DFT results

Calculations on MoO(AsF6)F3 (P21/c) with r2SCAN+rVV10 yield a mean net atomic charge of Mo from Bader analysis of 3.02 e, a mean net atomic charge of As from Bader analysis of 3.26 e, a mean net atomic charge of O from Bader analysis of -0.62 e and a mean net atomic charge of F from Bader analysis of -0.63 e.

Calculations on NiPtTeO6 (P42nm) with r2SCAN+U yield a mean net atomic charge of Ni from Bader analysis of 1.42 e, a mean net atomic charge of Pt from Bader analysis of 1.73 e, a mean net atomic charge of Te from Bader analysis of 3.36 e and a mean net atomic charge of O from Bader analysis of -1.09 e.

Calculations on Fr5AgBi2 (R-3m) with r2SCAN+rVV10 yield a mean net atomic charge of Fr from Bader analysis of 0.63 e, a mean net atomic charge of Ag from Bader analysis of -0.46 e and a mean net atomic charge of Bi from Bader analysis of -1.35 e.

Calculations on tetragonal PtRh3Ca2Ge4 (P-4m2, no. 115) with r2SCAN yield a mean net atomic charge of Ca from Bader analysis of 1.43 e, a mean net atomic charge of Rh from Bader analysis of -0.83 e, a mean net atomic charge of Pt from Bader analysis of -0.94 e and a mean net atomic charge of Ge from Bader analysis of 0.14 e.

With r2SCAN, we obtain for orthorhombic Sc2CaSe3 (Immm, no. 71) a mean net atomic charge of Ca from Bader analysis of 1.41 e, a mean net atomic charge of Sc from Bader analysis of 1.61 e and a mean net atomic charge of Se from Bader analysis of -1.54 e.

With r2SCAN, we obtain for Hf2CoCuGe2 (P3m1) a mean net atomic charge of Hf from Bader analysis of 1.58 e, a mean net atomic charge of Co from Bader analysis of -0.79 e, a mean net atomic charge of Cu from Bader analysis of -0.55 e and a mean net atomic charge of Ge from Bader analysis of -0.91 e.

Calculations on KBe2(BO3)F2 (R-3c) with r2SCAN yield a mean net atomic charge of K from Bader analysis of 0.91 e, a mean net atomic charge of Be from Bader analysis of 1.77 e, a mean net atomic charge of B from Bader analysis of 2.43 e, a mean net atomic charge of O from Bader analysis of -1.69 e and a mean net atomic charge of F from Bader analysis of -0.90 e.

Calculations on hexagonal Ga3Rh2Y (P6/mmm, no. 191) with r2SCAN yield a mean net atomic charge of Y from Bader analysis of 1.68 e, a mean net atomic charge of Rh from Bader analysis of -0.96 e and a mean net atomic charge of Ga from Bader analysis of 0.08 e.

With r2SCAN, we obtain for orthorhombic Fe6TiSi5 (Immm, no. 71) a mean net atomic charge of Ti from Bader analysis of 1.35 e, a mean net atomic charge of Fe from Bader analysis of -0.53 e and a mean net atomic charge of Si from Bader analysis of 0.36 e.

With r2SCAN, we obtain for tetragonal Sn2Pd5LaCa (P4/mmm, no. 123) a mean net atomic charge of Ca from Bader analysis of 1.47 e, a mean net atomic charge of La from Bader analysis of 1.52 e, a mean net atomic charge of Pd from Bader analysis of -0.61 e and a mean net atomic charge of Sn from Bader analysis of 0.04 e.

With r2SCAN+rVV10, we obtain for orthorhombic AlNaCs2Sb2 (Ibam, no. 72) a mean net atomic charge of Cs from Bader analysis of 0.69 e, a mean net atomic charge of Na from Bader analysis of 0.79 e, a mean net atomic charge of Al from Bader analysis of 1.59 e and a mean net atomic charge of Sb from Bader analysis of -1.88 e.

With r2SCAN, we obtain for tetragonal In7Pd2Eu (I4/mmm, no. 139) a mean net atomic charge of Eu from Bader analysis of 1.14 e, a mean net atomic charge of Pd from Bader analysis of -0.91 e and a mean net atomic charge of In from Bader analysis of 0.10 e.

Calculations on monoclinic SnMgNd2O6 (P2_1/c, no. 14) with r2SCAN yield a mean net atomic charge of Nd from Bader analysis of 2.20 e, a mean net atomic charge of Mg from Bader analysis of 1.76 e, a mean net atomic charge of Sn from Bader analysis of 2.52 e and a mean net atomic charge of O from Bader analysis of -1.45 e.

Calculations on YPt4 (Imma) with r2SCAN yield a mean net atomic charge of Y from Bader analysis of 1.84 e and a mean net atomic charge of Pt from Bader analysis of -0.46 e.

With r2SCAN, we obtain for monoclinic PtRh2W2 (C2/c, no. 15) a mean net atomic charge of W from Bader analysis of 0.87 e, a mean net atomic charge of Rh from Bader analysis of -0.46 e and a mean net atomic charge of Pt from Bader analysis of -0.83 e.

With r2SCAN, we obtain for monoclinic GaZn11Zr (C2/m, no. 12) a mean net atomic charge of Zr from Bader analysis of 1.40 e, a mean net atomic charge of Zn from Bader analysis of -0.11 e and a mean net atomic charge of Ga from Bader analysis of -0.24 e.

With r2SCAN, we obtain for monoclinic PdYGe3 (P2/m, no. 10) a mean net atomic charge of Y from Bader analysis of 1.73 e, a mean net atomic charge of Pd from Bader analysis of -0.92 e and a mean net atomic charge of Ge from Bader analysis of -0.27 e.

With r2SCAN, we obtain for TaNb2Sn (P4/mmm) a mean net atomic charge of Ta from Bader analysis of 0.06 e, a mean net atomic charge of Nb from Bader analysis of 0.34 e and a mean net atomic charge of Sn from Bader analysis of -0.75 e.

Calculations on cubic CuRhMgSc (F-43m, no. 216) with r2SCAN yield a mean net atomic charge of Sc from Bader analysis of 1.55 e, a mean net atomic charge of Mg from Bader analysis of 1.56 e, a mean net atomic charge of Rh from Bader analysis of -2.06 e and a mean net atomic charge of Cu from Bader analysis of -1.06 e.

With r2SCAN, we obtain for orthorhombic Ni2Sr3Ba5 (Ibam, no. 72) a mean net atomic charge of Ba from Bader analysis of 0.50 e, a mean net atomic charge of Sr from Bader analysis of 0.34 e and a mean net atomic charge of Ni from Bader analysis of -1.77 e.

Calculations on half-Heusler BiPdSc with r2SCAN yield a mean net atomic charge of Sc from Bader analysis of 1.60 e, a mean net atomic charge of Pd from Bader analysis of -1.16 e and a mean net atomic charge of Bi from Bader analysis of -0.44 e.

Calculations on YAlGe (I4/mmm) with r2SCAN yield a mean net atomic charge of Y from Bader analysis of 1.52 e, a mean net atomic charge of Al from Bader analysis of 0.50 e and a mean net atomic charge of Ge from Bader analysis of -2.02 e.

With r2SCAN, we obtain for orthorhombic Cu2La2O5 (Pbam, no. 55) a mean net atomic charge of La from Bader analysis of 2.13 e, a mean net atomic charge of Cu from Bader analysis of 1.07 e and a mean net atomic charge of O from Bader analysis of -1.28 e.

With r2SCAN, we obtain for tetragonal Al3GaCu12 (P4/mmm, no. 123) a mean net atomic charge of Cu from Bader analysis of -0.42 e, a mean net atomic charge of Ga from Bader analysis of 0.23 e and a mean net atomic charge of Al from Bader analysis of 1.61 e.

Calculations on monoclinic Na6I5Br (C2/m, no. 12) with r2SCAN+rVV10 yield a mean net atomic charge of Na from Bader analysis of 0.87 e, a mean net atomic charge of I from Bader analysis of -0.86 e and a mean net atomic charge of Br from Bader analysis of -0.90 e.

With r2SCAN, we obtain for Sr2Ir3AuSn4 (P-4m2) a mean net atomic charge of Sr from Bader analysis of 1.44 e, a mean net atomic charge of Ir from Bader analysis of -1.34 e, a mean net atomic charge of Au from Bader analysis of -0.82 e and a mean net atomic charge of Sn from Bader analysis of 0.49 e.

With r2SCAN, we obtain for tetragonal Sc2Sr2Si2O (I4/mmm, no. 139) a mean net atomic charge of Sr from Bader analysis of 1.34 e, a mean net atomic charge of Sc from Bader analysis of 1.62 e, a mean net atomic charge of Si from Bader analysis of -2.21 e and a mean net atomic charge of O from Bader analysis of -1.50 e.

Calculations on monoclinic AlCu2Pt8 (C2/m, no. 12) with r2SCAN yield a mean net atomic charge of Pt from Bader analysis of -0.38 e, a mean net atomic charge of Cu from Bader analysis of 0.42 e and a mean net atomic charge of Al from Bader analysis of 2.23 e.

Calculations on tetragonal Au2LaF8 (I422, no. 97) with r2SCAN yield a mean net atomic charge of La from Bader analysis of 2.41 e, a mean net atomic charge of Au from Bader analysis of 1.38 e and a mean net atomic charge of F from Bader analysis of -0.65 e.

With r2SCAN, we obtain for orthorhombic Pt3Co3Fe2 (Pmmm, no. 47) a mean net atomic charge of Fe from Bader analysis of 0.74 e, a mean net atomic charge of Co from Bader analysis of 0.33 e and a mean net atomic charge of Pt from Bader analysis of -0.82 e.

Calculations on Na2GaPaS5 (Cmc21) with r2SCAN+rVV10 yield a mean net atomic charge of Na from Bader analysis of 0.87 e, a mean net atomic charge of Ga from Bader analysis of 1.26 e, a mean net atomic charge of Pa from Bader analysis of 2.33 e and a mean net atomic charge of S from Bader analysis of -1.07 e.

Calculations on Y6RhPd2 (P21/c) with r2SCAN yield a mean net atomic charge of Y from Bader analysis of 1.23 e, a mean net atomic charge of Rh from Bader analysis of -2.41 e and a mean net atomic charge of Pd from Bader analysis of -2.48 e.